Simulation summary

Compound & Symmetry & Case & Functional & Remark & Result & measured \\
\hline
CsP2H3O6 & P-1, triclinic & neutral v_O (site 2 of 6), 24-atom cell & DD-r2SCANH & - & calculated largest gap near E_F 8.940 eV; calculated occupied-unoccupied gap 8.940 eV & - \\
Pt5S8Se2 & P-3m1 & Br substituting for Se, 1 in 6 & HSE06+D3(BJ) & - & calculated largest gap near E_F 0.879 eV; calculated occupied-unoccupied gap 0.000 eV & - \\
WO3 (tungstic oxide) & P-421m, tetragonal & - & DD-RSH-CAM & - & calculated largest gap near E_F 3.306 eV; calculated occupied-unoccupied gap 3.306 eV & WO3 (P21/c): band gap = 2.7 eV (indirect) \\
SrCuF4 & I4/mcm & - & HSE & doubtful & calculated largest gap near E_F 5.275 eV & - \\
NaC2O2 & P21/c, monoclinic & neutral v_O (3-fold site), 40-atom cell & HISS & - & calculated largest gap near E_F 4.209 eV; calculated occupied-unoccupied gap 4.209 eV & - \\
Ta2O5 (tantalum(V) oxide) & Cmmm, orthorhombic & neutral O_i, 28-atom cell & HSE06@PBE & - & calculated largest gap near E_F 4.055 eV; calculated occupied-unoccupied gap 4.055 eV & undoped Ta2O5 (phase not stated): band gap = 4.0 eV \\
rubidium chloride (RbCl2) & I4/mmm, tetragonal & - & HSE & - & calculated largest gap near E_F 3.550 eV; calculated occupied-unoccupied gap 3.550 eV & - \\
WAlO4 & C2/m & Re substituting for W, 1 in 6 & HSE & - & calculated largest gap near E_F 1.911 eV; calculated occupied-unoccupied gap 1.911 eV; total spin magnetic moment of the cell 1 μB; max. atomic spin moment m_s 0.513 μB & - \\
ordered In0.75Al0.25Sb & R3m, rhombohedral & Si_Sb (site 4 of 4), 1 in 16 & r2SCAN+D4 & - & calculated largest gap near E_F 0.540 eV; calculated occupied-unoccupied gap 0.000 eV & - \\
cubic SrTiO3 & Pm-3m & - & HSE & - & calculated largest gap near E_F 3.321 eV; calculated occupied-unoccupied gap 3.321 eV & band gap = 3.2 eV (298 K) \\
wurtzite magnesium telluride & P63mc, hexagonal & vanadium dopant on a magnesium site, 1 in 18 & HSE & doubtful & calculated largest gap near E_F 2.260 eV; calculated occupied-unoccupied gap 2.260 eV & undoped MgTe (β, wurtzite, P63mc): band gap = 3.49 eV (direct) \\
magnesium aluminum lead sulfide (Mg3Al2Pb10S15) & Cm, monoclinic & far pair & HSE & - & calculated largest gap near E_F 1.007 eV & - \\